r2SCAN+rVV10 run on a-Si3N4 surface bearing 4.3 NH2 groups and 4.3 NH groups per nm², reaction Ru(PhEt)(Et-chd) → Ru(PhEt)* + Et-chd (Ru(PhEt)(Et-chd) = (1-ethyl-1,4-cyclohexadiene)(ethylbenzene)ruthenium) at a full inhibitor layer of butanal (bound by butanal → C4H8O*; 0.9 per nm²), simulation cell cross-section 1.16 nm² (remark: not checked against measurements; from a constrained structure, not a true saddle; its edge-sharing tetrahedra may be unusually reactive; one patch of a glass that a learned potential made; the slab has a lower form) finished: ETS relative to the separated reactants = 0.71 eV, activation energy from the adsorbed state = 1.76 eV, ΔE‡ shift of the TS level by the inhibitor (inhibited − uninhibited, best site on each) = -0.37 eV
HSE06-D3(BJ)//r2SCAN+rVV10 run on a-Al2O3 with a surface OH coverage of 7.2 per nm², reaction HfI4 → HfI3* + I*, simulation cell cross-section 1.11 nm² (remark: r2SCAN+rVV10 missed its lab check on barriers; one patch of a glass that a learned potential made; other bonds change too; the slab has a lower form) finished: ETS relative to the separated reactants = -2.62 eV
ωB97M-V//r2SCAN+rVV10 run on a-SiO2 with a surface OH coverage of 4.1 per nm², reaction O-H* + HfCl4 → O-HfCl3* + HCl at a full inhibitor layer of dichlorodimethylsilane (bound by SiMe2Cl2 + H* → SiC2H6Cl* + HCl; 2.8 per nm²), less one molecule per cell,, simulation cell cross-section 1.45 nm² (remark: not checked against measurements; one patch of a glass that a learned potential made; the slab has a lower form) finished: ETS relative to the separated reactants = -0.22 eV, activation energy from the adsorbed state = 0.79 eV, ΔE‡ shift of the TS level by the inhibitor (inhibited − uninhibited, best site on each) = 0.49 eV, ΔE, separated reactants → adsorbed products = -0.47 eV, ΔE, separated reactants → separated products = -0.34 eV
r2SCAN+rVV10 run on pristine W(110), reaction nPrCOOH → C4H7O* + O* + H* (in which further bonds part too; nPrCOOH = butanoic acid), simulation cell cross-section 1.13 nm² (remark: this method missed its lab check on barriers) finished: ETS relative to the separated reactants = -1.65 eV
rev-vdW-DF2//r2SCAN+rVV10 run on pristine Ru(0001), reaction [C4H11O3P]* + Ru(dmbd)(CO)3 → [C4H11O3P]Ru(dmbd)(CO)2* + CO (Ru(dmbd)(CO)3 = tricarbonyl(2,3-dimethylbutadiene)ruthenium) at a full inhibitor layer of butylphosphonic acid (bound by BuPO3H2 → PC4H10O3* + ½ H2; 5.7 per nm²), simulation cell cross-section 1.57 nm² (remark: not checked against measurements; from a constrained structure, not a true saddle; the reference layer relaxed to a lower form) finished: ETS relative to the separated reactants = 6.68 eV, activation energy from the adsorbed state = 7.12 eV